First-principles data

With Boltzmann equation in r2SCAN+rVV10, with S's mass set to 127.6, we obtain for chalcopyrite CuAlS2 (I-42d) (temperature: 300, mass of: S, mass: 127.6) a directionally averaged κL at 300 K from the r2SCAN phonon BTE with one element's mass altered of 9.82 W/(m K), a maximum directional κL at 300 K from the r2SCAN phonon Boltzmann transport equation with one element's mass modified of 9.87 W/(m K), a lattice thermal conductivity along the least conductive direction at 300 K (BTE, r2SCAN, one element's atomic mass modified) of 9.79 W/(m K), a κ_lat anisotropy ratio (max/min) at 300 K from the r2SCAN phonon BTE with mass substitution on a single element of 1.01, an isotopically pure average lattice thermal conductivity at 300 K (r2SCAN, BTE, one element's mass changed) of 9.90 W/(m K) and an average frequency-normalised phonon broadening at 300 K from Boltzmann transport in r2SCAN with a modified mass for one element of 1.26 %.